Simulation summary

compound, space group, case, functional, ρλ figure of merit for basal-plane transport [10⁻¹⁶ Ω m²], ρ_0λ along c [10⁻¹⁶ Ω m²]
Sc2TiGa, "P4/mmm, #123", in the unit cell of Sc2HfGa, GGA-PBEsol, 10.46, 20.75